| Compound | Space group | Case | Theory | Remark | Result |
|---|---|---|---|---|---|
| bare Mo(110) | - | band of the Si-C stretch of CH3 bonded to Si (one mode per cell) at the reacting site before the step F* + SiMe3* → SiMe3F (earlier: SiMe3F dissociates at its bond to F), 1.1 nm² cell | r2SCAN+rVV10 | such values missed their lab check in r2SCAN+rVV10 | band position (harmonic approximation) 664 cm-1 |
| amorphous gallium zinc oxide with an atomic Ga:Zn ratio of 1:1 | - | O atom (of a hydroxyl; neighbours Zn at 1.96 Å (which has 4 O), Zn at 2.04 Å (4 O), Zn at 2.12 Å (4 O); H at 0.979 Å; 0.98 Å from the defect) at interstitial H (charge +1; as a hydroxyl; nearest metals Zn at 2.4 Å, Zn at 2.4 Å, Zn at 2.6 Å, Ga at 2.7 Å and Zn at 2.7 Å) | r2SCAN ΔSCF | a learned potential made the glass; includes a lasting rearrangement of the glass; without the cell's charged background, about 0.2 eV higher per unit of positive charge | EB(O 1s) − ⟨EB(O 1s, defect-free film)⟩ 1.53 eV |
| the gas-phase ligand exchange TiH2Cl2 + BH3 → TiH3Cl + BH2Cl | - | - | CCSD(T)//ωB97X-D3(BJ) | not checked against measurements | enthalpy change from reactants to products at 298 K 117.9 kJ mol⁻¹ |
| β-Si3N4(0001) (NH2: 6.0/nm², NH: 6.0/nm²) | - | reaction Si-N-H* + TaCl5 → Si-N-TaCl4* + HCl (next cycle's ligand exchange; following N-H* + SiCl4 → N-SiCl3* + HCl and then N-SiCl3* + NH3 → N-SiCl2(NH2)* + HCl and then N-SiCl2(NH2)* + NH3 → N-SiCl(NH2)2* + HCl and then N-SiCl(NH2)2* + NH3 → N-Si(NH2)3* + HCl; the grafted Si is bonded to one NH of the surface), 1.50 nm² cell | transition-state theory on rev-vdW-DF2//r2SCAN+rVV10 | r2SCAN+rVV10 missed its lab check on barriers; a higher saddle may lie on the way; the products lie above the transition state | log10 of the gas-surface reaction rate per available site (s⁻¹) at a reactant partial pressure of 1 Torr and 400 °C 3.4; log10 of the rate constant (s⁻¹) for reaction from the adsorbed state at 100 °C -1.1; log10 of the rate constant (s⁻¹) for reaction from the adsorbed state at 200 °C 1.7; log10 of the rate constant (s⁻¹) for reaction from the adsorbed state at 300 °C 3.5; log10 of the rate constant (s⁻¹) for reaction from the adsorbed state at 400 °C 4.8 |
| alpha-Al2O3 | R-3c | Hg on Al's site, charge 0, spin 1/2, about C1 symmetry, nucleus: Al with 6 O at 1.84 to 1.97 Å, 1.89 Å from the atom with the most spin | r2SCAN on HSE06 geometries | the isotropic part lacks core polarization | ²⁷Al Fermi contact coupling A_iso -7.06 MHz; ²⁷Al anisotropic hyperfine constant b (A∥ = a + 2b) 0.32 MHz |
| VN | P-6m2 | La diffusion by exchange with a vacancy, on V's site, paired with a vacancy of V | optB86b-vdW on r2SCAN geometries | the same calculation in r2SCAN missed its lab check; a structure wasn't relaxed in its final electronic state | extrinsic diffusion activation energy (fixed vacancy concentration) 1.27 eV |
| first-formed intermediate in the aqueous reaction of H3PO4 with the SiO2 model cluster Si(OH)F2-OSiH3 that cleaves the silicon–oxygen bond | - | 2 further explicit waters, etchant at 1 mol/L, associative path; at this point: adduct | B3LYP-D4/C-PCM | - | Si–O distance to the leaving group 1.671 Å |
| clean Ta-terminated θ-TaN(0001) | - | ordered monolayer of the thiol C4H10S (R-SH → RS* + ½ H2, R = butyl), 4.48 molecules per nm², 1 per cell | r2SCAN+rVV10 on rev-vdW-DF2 geometries | not checked against measurements; the uncoated surface has a lower, rebuilt form | energy change per molecule on reaction of the gas with the uncoated surface (negative if energy is released) -3.48 eV |
| amorphous indium gallium zinc oxide with an atomic ratio of In:Ga:Zn = 2:3:1 | - | Ga atom (bonded to 5 O; 2.43 Å from the defect) at interstitial H (charge -1; as a hydroxyl; nearest metals Ga at 2.3 Å, Ga at 2.4 Å, In at 2.7 Å, In at 2.8 Å and In at 3.0 Å) | r2SCAN | such values missed their lab check; a learned potential made the glass; metals trap two of the electrons, and in HSE06 such forms are almost never as stable as charge +1; includes a lasting rearrangement of the glass | ⁷¹Ga QCC (C_Q) -17.4 MHz; EFG asymmetry parameter η 0.35 |
| reaction Ni(iPr-dad)2* → Ni(CH3CH(CH3)NCHCHNC(CH3)CH3)(iPr-dad)* + H* on Ni/Si-terminated NiSi(111) precovered with 0.6 iPr-dad per nm² | - | 1.54 nm² cell, iPr-dad: 1,4-diisopropyl-1,4-diazabutadiene | rev-vdW-DF2 | - | transition-state C–H bond length for the bond being broken 1.71 Å; magnitude of the imaginary frequency at the transition state in the rigid-slab approximation 418 cm-1; q_ads(TS), net Bader charge -0.65 e; ΔE_ZPE‡ for the forward reaction -0.18 eV |
| hydroxylated monoclinic ZrO2(-111), with 4.5 bridging OH per nm² | - | surface Zr atom (bonded to 6 O, and to O of the adsorbate; 1.2 Å below the adsorbate-free surface's top heavy atom) beside intact adsorbed benzaldehyde, coverage 0.75 per nm² | r2SCAN ΔSCF on r2SCAN+rVV10 geometries | its lab check passed, but had no case like this; its calibration, in a metal, may not carry over; a bond of the surface opens; less sure for a transition metal in a compound | BE(Zr 3d5/2) relative to E_vac of the surface prior to adsorption (single-line experimental calibration) 186.28 eV |
| amorphous indium gallium zinc oxide with an atomic ratio of In:Ga:Zn = 1:2:1 | - | O atom (bonded to 1 In, 2 Ga and 1 Zn; 3.28 Å from the defect) at an O vacancy (charge 0; the missing O was bonded to 2 In, 1 Ga and 1 Zn; nearest metals Zn at 1.7 Å, In at 2.1 Å, In at 2.1 Å, Ga at 2.5 Å and In at 3.3 Å) | r2SCAN | not checked against measurements; a learned potential made the glass; with the core hole its sign may differ | initial-state O 1s binding energy relative to the average for oxygen in the defect-free film -0.01 eV; initial-state O 1s core-level binding energy shift relative to the same atom in the defect-free structure -0.10 eV |
| one N atom on isolated single-sheet h-BN with a divacancy defect | - | where it lands | r2SCAN+rVV10 | bonds of the sheet break open | μ_anti,max (PAW sphere) 0.54 μB; largest absolute atomic moment inside the PAW augmentation sphere 0.61 μB |
| clean anatase-TiO2(101) slab | - | Cl atom (bonded to Ta; 2.4 Å above the adsorbate-free surface's top heavy atom; one of 2 alike) of intact adsorbed TaCl5, coverage 0.86 per nm² | HSE06 ΔSCF on r2SCAN+rVV10 geometries | not checked against measurements | Cl 2p3/2 core-electron binding-energy shift relative to molecular TaCl5 in the gas phase, Cl bound to Ta, mean over 5 atoms -1.71 eV |
| wurtzite AlN | P63mc | Ga on Al's site next to Ge on Al's site, charge +1 | r2SCAN | such values missed their lab check | initial-state shift in N 1s core-electron binding energy (ΔCEBE) from its perfect-crystal value, for a single atom 1.1 Å from the defect center 1.52 eV; initial-state shift in N 1s core-electron binding energy (ΔCEBE) from its perfect-crystal value, for a single atom 2.0 Å from the defect center 1.42 eV; initial-state N 1s BE shift vs. the perfect crystal (avg. of 2 atoms, 2.5 Å from defect center) 0.66 eV; initial-state N 1s BE shift vs. the perfect crystal (avg. of 2 atoms, 3.0 Å from defect center) 1.38 eV; initial-state shift in N 1s core-electron binding energy (ΔCEBE) from its perfect-crystal value, for a single atom 3.3 Å from the defect center 0.64 eV; initial-state shift in N 1s core-electron binding energy (ΔCEBE) from its perfect-crystal value, for a single atom 4.4 Å from the defect center 0.48 eV |
| EtOH adsorbed on bare tetragonal W2N(001), of the β-Mo2N type | - | coverage 0.68 per nm², intact | r2SCAN+rVV10 | the surface is metastable, as it has a lower form | substrate deformation energy E_def,sub 0.07 eV; deformation energy of the adsorbate 0.04 eV; ΔE_int of the deformed adsorbate and slab -1.44 eV; E_ads,nl (nonlocal dispersion part of the adsorption energy) -0.33 eV |